clean Si(100)-p(2×2) surface with asymmetric dimers, N atom (bonded to 2 C and Ta; one of 3 alike) of intact adsorbed Ta(NMe2)5, adsorbate coverage of 0.85 per nm² by r2SCAN ΔSCF on r2SCAN+rVV10 geometries (remark: not checked against measurements; partly dissociated, with a bond stretched by over 18%; at best metastable, as a reacted form is lower) -> initial-state N 1s binding energy shift vs. N bonded to 2 C and Ta in gas-phase Ta(NMe2)5, mean of 5 such atoms 3.52 eV
pristine TiN(100), N atom (in C4H12HfN2; bonded to 2 C and Hf) of the adsorbed product of the step Hf(NMe2)3* → Hf(NMe2)2* + NMe2* (earlier: Hf(NMe2)4 dissociates at its bond to NMe2), adsorbate coverage of 0.86 per nm² by r2SCAN ΔSCF on r2SCAN+rVV10 geometries (remark: its lab check passed, but had no case like this; the program warned about the relaxation's electronic state; the product may have lower forms) -> initial-state contribution to the N 1s core-level shift relative to the substrate peak -0.11 eV